Computed values

Compound  Symmetry  Theory  ΔE$_{f}$ [eV/atom]
La$_{2}$YCu$_{2}$ intermetallic  No. 127  DFT (r2SCAN)  -0.1